We ran r2SCAN on an O atom (neighbours Ga at 1.84 Å (which has 4 O), Ga at 1.87 Å (4 O), Ga at 1.88 Å (4 O); 2.75 Å from the defect) at interstitial H (charge -1; as H on metal; nearest metals Ga at 1.8 Å, Zn at 1.9 Å, In at 2.0 Å, Ga at 3.3 Å and Zn at 3.7 Å) in amorphous InGaZnO_x (In/Ga/Zn molar ratio 2/2/1) (remark: such values missed their lab check; a learned potential made the glass; usually not the lowest form at this charge) and found that its quadrupole coupling C_Q of ¹⁷O is 5.32 MHz and its field-gradient asymmetry η is 0.09.

We ran LAK on r²SCAN geometries on an O atom (bonded to 3 In; to 3 In and 1 Zn without the defect; 1.94 Å from the defect) at an O vacancy (charge +2; the missing O was bonded to 3 In and 1 Zn; nearest metals Zn at 2.1 Å, In at 2.5 Å, In at 2.8 Å, In at 2.9 Å and Zn at 3.2 Å) in amorphous In-Ga-Zn oxide (In:Ga:Zn = 5:1:3) (remark: such values missed their lab check; a learned potential made the glass; includes a lasting rearrangement of the glass) and found that its quadrupole coupling C_Q of ¹⁷O is 5.23 MHz.